A freestanding 3.1-nm-thick (0001)-oriented thin film of Al3Ir in P63/mmc (N = 24 atomic layers, both surfaces ending in Al, truncated 1.32 Å above the next Al/Ir plane, T = 300 K, J ∥ [11-20], atomic-sphere-projected weights) was studied in DFT (r2SCAN) (remark: magnetic here, unlike the bulk, perhaps spuriously), where its share of the ballistic conductance (layer 1 from the top, Al) equals 3.4 %, its share of the ballistic conductance (layer 2 from the top, Al/Ir) equals 15.0 %, its share of the ballistic conductance (layer 3 from the top, Al) equals 1.3 %, its share of the ballistic conductance (layer 4 from the top, Al) equals 0.8 %, its share of the ballistic conductance (layer 5 from the top, Al/Ir) equals 8.0 % and its share of the ballistic conductance (layer 6 from the top, Al) equals 0.7 %.
A free-standing 1.09 nm thick (112) film of NbP in I41md (10 atomic layers, unlike faces with the top one Nb-terminated, with 3.4 N atoms/nm² adsorbed in an ordered layer on the top face, 300 K, current along [1-10], by projection on atomic spheres) was studied in DFT (r2SCAN) (remark: magnetic here, unlike the bulk, perhaps spuriously; functionals differ widely on its moments), where its share of the ballistic conductance (on the adsorbed N) equals 1.1 %, its share of the ballistic conductance (layer 1 from the top, Nb) equals 23.3 %, its share of the ballistic conductance (layer 2 from the top, P) equals 1.6 %, its share of the ballistic conductance (layer 3 from the top, Nb) equals 12.7 %, its share of the ballistic conductance (layer 4 from the top, P) equals 0.9 % and its share of the ballistic conductance (layer 5 from the top, Nb) equals 10.8 %.